Compound; Case; Method; Remark; ¹⁷O NMR quadrupolar coupling parameter C_Q [MHz]; Quadrupolar asymmetry parameter η_Q
amorphous InGaZnO4 with a low mass density of 4.75 g cm⁻³; "O atom (neighbours Zn at 1.84 Å (which has 4 O), Ga at 1.92 Å (4 O), In at 2.08 Å (5 O); 3.6 Å from the defect) at interstitial H (charge -1; as H on metal; nearest metals Ga at 1.7 Å, In at 2.0 Å, In at 2.4 Å, In at 3.2 Å and Ga at 3.4 Å)"; LAK on r2SCAN geometries; "such values missed their lab check; a learned potential made the glass; usually not the lowest form at this charge"; 3.43; 0.22